First-principles data

1. monoclinic PaO(CO<sub>3</sub>)(OH) [P2<sub>1</sub>]: r2SCAN+rVV10 volume 10.2 Å³ per atom
2. W3Ir2ZnC [Fd-3m]: GGA-PBEsol volume 13.3 Å³ per atom